Calculated properties

Task: estimate the DFT-HSE06 result for BeAg2SiSe4 (I-4).
Answer: complexity factor of the holes in HSE06 1.2, hole mass in HSE06, in the lightest direction 0.63 mₑ, hole mass in HSE06, in the heaviest direction 0.85 mₑ, least vertical distance from the holes' band to the next, near its edge, in HSE06 0.23 eV, assured complexity factor of the holes in HSE06 1.2 and assured density-of-states mass of the holes in HSE06 0.82 mₑ

Task: estimate the DFT-HSE06 result for AgCuMgSiTe3Se (Pc).
Answer: complexity factor of the holes in HSE06 0.9, hole mass in HSE06, in the lightest direction 0.32 mₑ, hole mass in HSE06, in the heaviest direction 1.05 mₑ, least vertical distance from the holes' band to the next, near its edge, in HSE06 0.09 eV, assured complexity factor of the holes in HSE06 0.9 and assured density-of-states mass of the holes in HSE06 0.50 mₑ

Q: What does DFT-HSE06 give for Be4Zn2SeS5 (Cm)?
A: The complexity factor of the holes in HSE06 is 1.1, the hole mass in HSE06, in the lightest direction is 0.35 mₑ, the hole mass in HSE06, in the heaviest direction is 1.40 mₑ, the assured complexity factor of the holes in HSE06 is 1.1 and the assured density-of-states mass of the holes in HSE06 is 0.72 mₑ.

Q: What does DFT-HSE06 give for Mg2CaTe3 (Pnnm)?
A: The complexity factor of the holes in HSE06 is 1.0, the hole mass in HSE06, in the lightest direction is 0.55 mₑ, the hole mass in HSE06, in the heaviest direction is 3.47 mₑ, the least vertical distance from the holes' band to the next, near its edge, in HSE06 is 0.00 eV, the assured complexity factor of the holes in HSE06 is 1.0 and the assured density-of-states mass of the holes in HSE06 is 0.87 mₑ.